C₄H₁₄Cl₂NO₈Sm in P2₁, monoclinic
functional: r2SCAN+rVV10
shortest H–O bond length: 0.97 Å
shortest N–H bond length: 1.03 Å
shortest H–C bond length: 1.09 Å
shortest C–O bond length: 1.25 Å
shortest H–Cl bond length: 2.02 Å
shortest Sm–O bond length: 2.34 Å

CuGaAl2 in P4/mmm
functional: DFT-r2SCAN
ε_2^inter(3 eV): 10
ε_2^inter(5 eV): 3.3

AgEuCeTe₂Se in Cmcm, orthorhombic
functional: r2SCAN+rVV10
energy separation to the next valence band of the same spin: 0.00 eV
splitting between the highest spin-up and highest spin-down valence states: 0.88 eV

MnPbNa₂Br₆ in R3, rhombohedral
functional: DFT-HSE06
theoretical minimum direct band gap: 4.27 eV
theoretical E_gap with SO coupling: 3.54 eV

CH₂N₄ in P1, triclinic
functional: r2SCAN+rVV10 shifted to the HSE06 gap
index of refraction at 28° to the a-axis for a wavelength of 589 nm: 1.45
refractive index at 589 nm in a direction 44° from the b axis: 1.77
index of refraction at 589 nm for light polarized 4° from the c-axis: 1.82

In₂Ni₃Sr in P6/mmm, hexagonal
functional: DFT-r2SCAN
ΔE_f: -0.16 eV/atom

GaAg₂Ca₄ in R3̄m, rhombohedral
functional: DFT-r2SCAN
reflectivity (450 nm): 45 %
reflectivity (550 nm): 66 %
reflectivity (633 nm): 75 %
reflectivity (650 nm): 75 %

Au₂Cu₃Ni in Cmmm, orthorhombic
functional: DFT-r2SCAN
partial DOS of Ni 3d states at E_F per eV and Ni atom: 0.69
partial DOS of Cu 3d states at E_F per eV and Cu atom: 0.12
partial DOS of Au 5d states at E_F per eV and Au atom: 0.057

Ag₄Mg₂Sc₃ in P3̄m1, trigonal
functional: DFT-r2SCAN
cell volume per atom: 19.6 Å³/atom

4M-yttrium fluoroselenide
functional: DFT-r2SCAN
single-crystal elastic constant C44: 38.0 GPa
single-crystal elastic constant C55: 39.8 GPa
single-crystal elastic constant C66: 17.6 GPa
single-crystal elastic constant C15: 8.0 GPa
single-crystal elastic constant C25: 2.7 GPa
single-crystal elastic constant C35: -4.2 GPa

Sr2BiInTe5 in Cmc21
functional: r2SCAN+rVV10
average QTAIM atomic volume of Sr: 21.1 Å3
average QTAIM atomic volume of Bi: 26.4 Å3
average QTAIM atomic volume of In: 22.9 Å3
average QTAIM atomic volume of Te: 43.7 Å3

Sn₂TaTi₃C₂ in P3m1, trigonal
functional: DFT-r2SCAN
D(E_F) with spin-orbit interaction: 0.46 per eV per atom